Calculations on an O atom (bonded to 2 In and 2 Zn; 3.59 Å from the defect) at an O vacancy (charge 0; the missing O was bonded to 3 In and 1 Zn; nearest metals In at 1.7 Å, Zn at 2.0 Å, In at 2.5 Å, In at 2.9 Å and In at 2.9 Å) in a-InGaZnO4 at a low density of 5.53 g/cm³ with HSE06 on r²SCAN geometries (remark: such values missed their lab check; a learned potential made the glass) yield a quadrupole coupling C_Q of ¹⁷O of 2.46 MHz.